PBEsol ΔSCF on r²SCAN+rVV10 geometries gives a Cl atom (bonded to Ta, and to Ir of the surface; one of 2 alike) of intact adsorbed TaCl5 on Ir(111), with a quarter layer of O in fcc hollows (2×2) (coverage 0.98 per nm²) (remark: not checked against measurements; at best metastable, as a reacted form is lower; a bond of the surface opens) a ΔEB(Cl 2p3/2) + Φ(adsorbate-free surface), relative to the average over 5 Cl bonded to Ta in gaseous TaCl₅ of -2.23 eV.
PBEsol ΔSCF on r²SCAN+rVV10 geometries predicts that a Cl atom (in ClOW; bonded to W, and to W of the surface) of reacted WOCl4 (split into ClOW (on W) and 3 × Cl (on W)) on pristine W(110) (coverage 0.88 per nm²) (remark: not checked against measurements; other products may be lower) has a Cl 2p3/2 binding energy shift relative to Cl bonded to W in gas-phase WOCl₄ (work function of the adsorbate-free surface added) of -2.04 eV.
r²SCAN ΔSCF on r²SCAN+rVV10 geometries predicts that a Cl atom (in Cl3Si; bonded to Si, and to Ru of the surface; one of 2 alike) of the adsorbed product of the step SiCl4 → SiCl3* + Cl* on pristine Ru(0001) (coverage 0.99 per nm²) (remark: not checked against measurements; the product may have lower forms) has a Cl 2p3/2 binding energy shift relative to Cl bonded to Si in gas-phase SiCl₄ (work function of the adsorbate-free surface added) of -2.48 eV, a Cl 2p3/2 BE shift, initial-state part (adsorbate-free surface WF added, reference: Cl bonded to Si in gas-phase SiCl₄) of 0.46 eV and an electronic relaxation part of the work-function-corrected chlorine 2p3/2 XPS shift vs. Cl attached to Si in SiCl₄ vapour (Φ of the adsorbate-free surface added) of -2.94 eV.
RPBE ΔSCF on r²SCAN+rVV10 geometries gives a Cl atom (in Cl4Ta; bonded to Ta, and to Mo of the surface; one of 2 alike) of the adsorbed product of the step TaCl5 → TaCl4* + Cl* on pristine Mo(110) (coverage 0.89 per nm²) (remark: not checked against measurements; the product may have lower forms) a ΔEB(Cl 2p3/2) + Φ(adsorbate-free surface), relative to the average over 5 Cl bonded to Ta in gaseous TaCl₅ of -2.30 eV.